We ran r²SCAN with HSE06 band edges on the point defect Cl_O in scheelite-type dysprosium niobate (growth conditions giving the lowest defect formation energy) and found that its formation energy with Fermi level at valence band top (charge +1) is -1.74 eV.
When the point defect Al_Ge in clinoenstatite-type magnesium metagermanate (growth conditions giving the lowest defect formation energy) is calculated with r²SCAN with HSE06 band edges, the formation energy with Fermi level at valence band top (charge +1) is 2.86 eV, the formation energy with Fermi level at valence band top (charge 0) is 1.87 eV and the formation energy with Fermi level at valence band top (charge -1) is 3.25 eV.
We ran r²SCAN with HSE06 band edges on the point defect C_Ti in rutile (titanium dioxide) (growth conditions giving the lowest defect formation energy) and found that its formation energy with Fermi level at valence band top (charge +4) is -1.49 eV, its formation energy with Fermi level at valence band top (charge +3) is -0.23 eV and its formation energy with Fermi level at valence band top (charge 0) is 1.31 eV.
We ran r²SCAN with HSE06 band edges on Cr on Ta's site in BiTaO4 (Pnna) (in the growth that favours it most) and found that its formation energy with Fermi level at valence band top (charge +1) is -0.17 eV.